I-42d MgGeAs2(110)/Fm-3m CaO(100) | r2SCAN+rVV10 | interfacial work of separation: 0.537 J/m2 | shortest film–substrate distance: 2.01 Å | interface dipole Δ: 1.97 eV
P6_3/m Si3N4(0001)/F-43m GaP(111)B | r2SCAN+rVV10 | interfacial work of separation: 2.41 J/m2 | shortest film–substrate distance: 2.02 Å | interface dipole Δ: 0.612 eV
P6_3/mmc BN(0001)/R-3m RbLuO2(0001) | r2SCAN+rVV10 | interfacial work of separation: 0.202 J/m2 | shortest film–substrate distance: 3.48 Å | interface dipole Δ: 0.171 eV
AlxGa1−xN (x = 0.125)/InxAl1−xN (x = 0.1875) heterojunction on GaN(10−10) | HSE06+SOC | conduction band offset ΔEc (positive if lower in Al0.125Ga0.875N): 0.0895 eV | calculated bandgap of Al0.125Ga0.875N: 3.42 eV | calculated bandgap of In0.1875Al0.8125N: 3.59 eV
F-43m GaN(110)/I4/mmm Ba2PbO4(110), fit 2 | r2SCAN+rVV10 with HSE06 band edges | valence band offset ΔEv (positive if lower in Ba2PbO4): 1.35 eV | conduction band offset ΔEc (positive if lower in Ba2PbO4): 1.94 eV
P6_322 BaAl2O4(10-10) with a Pnnm Pd2B(101) overlayer | r2SCAN+rVV10 with HSE06 band edges (remark: this method failed a lab check: a barrier's change between two metals on one substrate) | ΦBn: 2.11 eV | ΦBp: 3.52 eV
MgS0.5625Se0.3125Te0.125/CdxMg1−xSe (x = 0.125) heterojunction on InP(110) | HSE06+SOC | conduction band offset ΔEc (positive if lower in MgS0.5625Se0.3125Te0.125): -0.193 eV | valence band offset ΔEv (positive if lower in Cd0.125Mg0.875Se): 0.128 eV | calculated bandgap of MgS0.5625Se0.3125Te0.125: 3.22 eV | calculated bandgap of Cd0.125Mg0.875Se: 3.16 eV
Nb(110)/ML PdSe2 contact | r2SCAN+rVV10 with HSE06 band edges (remark: the sheet didn't stay whole; this method failed a lab check: a barrier's change between two contacts, against spectra) | ΦBn: 1.01 eV | ΦBp: 1.23 eV
Ti3Y on ZrO2 | r2SCAN (remark: a learned potential made the glass) | metal work function after separation from the dielectric: 3.22 eV | work of separation W_sep without relaxation: 4.54 J/m2
Sr4Al6O12Te (I-43m) | an optimally tuned hybrid (PBE-based, with a spin-orbit correction) | calculated difference between the minimum direct gap and the fundamental gap with the optimally tuned hybrid functional: 0.00 eV
Ir(111)/ML SnS contact | r2SCAN+rVV10 with HSE06 band edges (remark: the sheet didn't stay whole; this method failed a lab check: a barrier's change between two contacts, against spectra) | ΦBn: 0.950 eV | ΦBp: 1.19 eV
R-3m CuCrO2(1-102)/F-43m BN(110) | r2SCAN+rVV10 | interfacial work of separation: 0.779 J/m2 | shortest film–substrate distance: 1.44 Å | interface dipole Δ: -0.518 eV
Im-3m Li(110)/P6/mmm NbB2(10-11) | r2SCAN+rVV10 | interfacial work of separation: 2.21 J/m2 | shortest film–substrate distance: 2.22 Å | contact potential: -1.22 eV
P4_2/mnm TiO2(100)/Pnma MgB4(101) | r2SCAN+rVV10 | interfacial work of separation: 1.69 J/m2 | shortest film–substrate distance: 1.48 Å | interface dipole Δ: 2.12 eV
monolayer SnO stacked on monolayer HfNCl | r2SCAN+rVV10 with HSE06 band edges (remark: this method failed a lab check: barrier for holes) | valence band offset ΔEv (positive if lower in SnO): -1.37 eV
monolayer CaI2 stacked on monolayer MoSSe | r2SCAN+rVV10 with HSE06 band edges | conduction band offset ΔEc (positive if lower in MoSSe): 1.20 eV
Fm-3m Al(110) on C2/m Sc2Si2O7(110) | r2SCAN+rVV10 (remark: this method failed a lab check: work of separation) | interfacial work of separation: 0.716 J/m2
I4/mmm Ba2ZnN2(001) with a P6_3/mmc MnBi(10-10) overlayer, fit 2 | r2SCAN+rVV10 with HSE06 band edges (remark: this method failed a lab check: a barrier's change between two metals on one substrate) | ΦBn: 0.971 eV | ΦBp: 0.213 eV
I-42d CuInS2(101)/P4_2/mnm GeO2(110) | r2SCAN+rVV10 with HSE06 band edges | valence band offset ΔEv (positive if lower in GeO2): 3.08 eV | conduction band offset ΔEc (positive if lower in GeO2): 0.521 eV
Pm-3m HoMg(111)/P6_3/mmc MoTe2(0001) | r2SCAN+rVV10 | shortest film–substrate distance: 2.95 Å | interface dipole Δ: -1.45 eV
Pnma CaTiO3(010)/I4/mmm CaO2(001) | r2SCAN+rVV10 with HSE06 band edges | valence band offset ΔEv (positive if lower in CaO2): -0.597 eV | conduction band offset ΔEc (positive if lower in CaO2): -1.78 eV
R-3m RbSmS2(0001) on F-43m GaAs(111)B | r2SCAN+rVV10 | interfacial work of separation: 0.623 J/m2 | shortest film–substrate distance: 2.22 Å | interface dipole Δ: -5.08 eV
monolayer SnO stacked on monolayer HfS2 | r2SCAN+rVV10 with HSE06 band edges (remark: this method failed a lab check: barrier for holes) | valence band offset ΔEv (positive if lower in SnO): -0.637 eV
Pm-3m Rb3AuO(110)/Fd-3m Gd2Sn2O7(110) | r2SCAN+rVV10 | interfacial work of separation: 1.06 J/m2 | shortest film–substrate distance: 2.07 Å | interface dipole Δ: -2.06 eV